Computed values

We ran r2SCAN on the (110) tetragonal TiSnO4 surface (I41md, tetragonal) and found that its surface energy σ is 1.12 J/m2.
When the (010) orthorhombic IrGe surface (Pnma, orthorhombic) is calculated with r2SCAN, the surface energy σ is 1.72 J/m2.
We ran r2SCAN on the (100) cubic Co5O8 surface (F-43m, cubic) and found that its surface energy σ is 0.93 J/m2.
We ran r2SCAN on the (001) tetragonal Cu15CdGa4 surface (P4/mmm, tetragonal) and found that its surface energy σ is 1.21 J/m2.
We ran r2SCAN on the (04-1) triclinic Mn3Fe9Rh surface (P1, triclinic) and found that its surface energy σ is 2.26 J/m2.
We ran r2SCAN on the (110) monoclinic Gd15Cu16SbO48 surface (Cm, monoclinic) (remark: may be polar) and found that its surface energy σ is 1.35 J/m2.
When the (011) triclinic Y16PdAl15O48 surface (P-1, triclinic) is calculated with PBEsol (remark: may be polar), the surface energy σ is 1.55 J/m2.
When the (110) pyrochlore In2Ir2O7 surface is calculated with r2SCAN+rVV10, the surface energy σ is 1.83 J/m2.
When the (10-12) trigonal ScZr2N3 surface (P-3m1, trigonal) is calculated with r2SCAN, the surface energy σ is 1.55 J/m2.
We ran r2SCAN on the (001) orthorhombic CuScS2 surface (Pnma, orthorhombic) and found that its surface energy σ is 0.58 J/m2.
We ran r2SCAN on the (105) tetragonal YTi2Ir2 surface (I4/mmm, tetragonal) and found that its surface energy σ is 1.87 J/m2.
We ran r2SCAN on the (20-21) hexagonal HoCuIn surface (P-62m, hexagonal) and found that its surface energy σ is 1.31 J/m2.
When the (10-11) rhombohedral Y2AgS surface (R-3m, rhombohedral) is calculated with r2SCAN, the surface energy σ is 1.02 J/m2.
We ran RPBE on the (11-23) rhombohedral CuSiAsTe surface (R3m, rhombohedral) (remark: perhaps lowered by a distortion) and found that its surface energy σ is 0.17 J/m2.
We ran r2SCAN+rVV10 on the (10-11) surface of SrGeTeO6 (P312) (remark: may be polar) and found that its surface energy σ is 1.22 J/m2.
We ran r2SCAN+rVV10 on the (021) monoclinic ScIn15Sb16 surface (Cm, monoclinic) and found that its surface energy σ is 0.50 J/m2.